[r²SCAN+U] GeMo2O5(010) slab [C2/c, #15]: surface energy = 1.36 J m-2
[r2SCAN] Sc4Pt3PdO14 [C2/m, #12]: density = 7.58 g/cm3, energy relative to the most stable decomposition products = 94 meV/atom, cohesive energy of the solid = 5.54 eV per atom